orthorhombic barium metatitanate in #38 by DFT (PBEsol) (remark: doubtful: it includes the strain energy of another functional's geometry) → structural energy difference relative to the P4mm form -0.77 meV atom⁻¹